Crystal  Case  Method  Remark  Result
low-density amorphous InGaZnO4 (5.53 g/cm³) with one O atom replaced by N  oxygen site, nearest neighbors in the defect-free cell: Ga 1.90 Å, Zn 2.02 Å, In 2.11 Å, Zn 2.12 Å  HSE06  a learned potential made the glass; not checked against measurements, and a related check on crystals missed; the RPA puts such levels lower in energy; one site in one model  transition level ε(+1/-1) measured down from the CBM 0.90 eV
N on O's site in amorphous In-Ga oxide (In:Ga = 1:5)  at an O site originally bonded to Ga at 1.80 Å, Ga at 1.85 Å, Ga at 1.95 Å  r²SCAN  a learned potential made the glass; not checked against measurements, and a related check on crystals missed; a single hole may be bound too weakly; one site in one model  transition level ε(+1/0) measured down from the CBM 1.81 eV; transition level ε(0/-1) measured down from the CBM 0.57 eV; transition level ε(+1/0) measured from the VBM 0.25 eV; transition level ε(0/-1) measured from the VBM 1.50 eV
(O2)_i in a-InGaO (In:Ga = 1:2)  at a void-edge site hosting molecular O2 (S = 1) at q = 0, neither O coordinated to a metal  HISS  a learned potential made the glass; not checked against measurements, and a related check on crystals missed; one site in one model; includes a lasting rearrangement of the glass  transition level ε(0/-2) measured down from the CBM 0.81 eV; transition level ε(-1/-2) measured down from the CBM 0.65 eV
F on O's site in amorphous In-Ga-Zn oxide (In:Ga:Zn = 10:1:1)  at an O site originally bonded to Ga at 1.84 Å, In at 2.04 Å, In at 2.14 Å  r²SCAN  a learned potential made the glass; not checked against measurements; one site in one model; in a larger cell the conduction band may take its electrons; includes a lasting rearrangement of the glass  transition level ε(+1/-1) measured down from the CBM -0.88 eV
N-doped amorphous Ga-Zn-O (one N_O, Ga:Zn = 5:1)  on a host O site, original nearest neighbours Ga (1.90 Å), Ga (1.92 Å), Zn (2.01 Å) and Zn (2.12 Å)  HSE06  a learned potential made the glass; not checked against measurements, and a related check on crystals missed; a single hole may be bound too weakly; one site in one model  transition level ε(+1/0) measured down from the CBM 1.34 eV; transition level ε(0/-1) measured down from the CBM 1.76 eV; transition level ε(+1/0) measured from the VBM 2.04 eV; transition level ε(0/-1) measured from the VBM 1.62 eV
nitrogen incorporated in place of oxygen in an amorphous oxide of In, Ga and Zn in the atomic ratio 1:3:2  site: O, original bonds: O–Ga 1.87 Å, O–Ga 1.87 Å, O–Ga 1.88 Å  HSE06 (relaxed in HSE06)  a learned potential made the glass; not checked against measurements, and a related check on crystals missed; the RPA puts such levels lower in energy; one site in one model  transition level ε(+1/-1) measured down from the CBM 1.45 eV
N-doped amorphous In-Ga-O (one N_O, In:Ga = 3:1)  O site, original bond lengths 1.93 Å (Ga) and 2.14, 2.16, 2.27 Å (In)  HISS  a learned potential made the glass; not checked against measurements, and a related check on crystals missed; a single hole may be bound too weakly; one site in one model  transition level ε(+1/0) measured down from the CBM 0.55 eV; transition level ε(0/-1) measured down from the CBM 1.47 eV; transition level ε(+1/0) measured from the VBM 2.67 eV; transition level ε(0/-1) measured from the VBM 1.75 eV
interstitial hydrogen in amorphous Ga2O3  simulation cell of 180 atoms, sample ID 7  HSE06 (relaxed in HSE06)  a learned potential made the glass; not checked against measurements; the RPA puts such levels lower in energy  depth of the (+1/-1) level below the conduction band edge with each charge state at its most stable site and only the hydride counted at -1 -0.26 eV; (+1/-1) charge transition level below the conduction band minimum, between the most stable site of each charge state 0.16 eV
N-doped amorphous In-Ga-O (one N_O, In:Ga = 1:1)  O site, original bond lengths 2.02 Å (Ga) and 2.09, 2.17, 2.33 Å (In)  HSE06  a learned potential made the glass; not checked against measurements, and a related check on crystals missed; the RPA puts such levels lower in energy; one site in one model  transition level ε(+1/-1) measured down from the CBM 1.47 eV
interstitial O in amorphous In-Ga-Zn oxide (In:Ga:Zn = 2:3:1)  at a site where it rests at charge 0 as a peroxide ion, with O bonded to Ga at 2.06 Å, Ga at 2.24 Å, In at 2.28 Å, and O bonded to In at 2.19 Å, In at 2.45 Å  r²SCAN  a learned potential made the glass; not checked against measurements, and a related check on crystals missed; the RPA puts such levels lower in energy; one site in one model  transition level ε(0/-2) measured down from the CBM 0.48 eV
N on O's site in amorphous In-Ga-Zn oxide (In:Ga:Zn = 3:1:1)  at an O site originally bonded to Zn at 1.96 Å, Zn at 2.06 Å, In at 2.08 Å, Zn at 2.14 Å  r²SCAN  a learned potential made the glass; not checked against measurements, and a related check on crystals missed; the RPA puts such levels lower in energy; one site in one model; in a larger cell the conduction band may take its electrons  transition level ε(+1/-1) measured down from the CBM 0.15 eV
substitutional OH on the N site in a freestanding h-BN monolayer  -  HSE06  one charge is never the lowest in HSE06 (negative U); the conduction band edge is a weakly bound state; such values missed their lab check  transition level ε(+2/+1) measured down from the CBM 5.61 eV; transition level ε(+1/0) measured down from the CBM 5.96 eV